Computed values

Crystal	Space group	Theory	Remark	Configurational energy (Pma2 ordering taken as zero) [meV/atom]
orthorhombic GaAlZn₂Y	#17	r2SCAN-L	doubtful: it includes the strain energy of another functional's geometry	-0.264